First-principles data

According to r²SCAN+rVV10, NbRbCl6(11-20) surface (space group R-3m, No. 166) (4.8 Å thick) has a γ_surf of 0.12 J m⁻².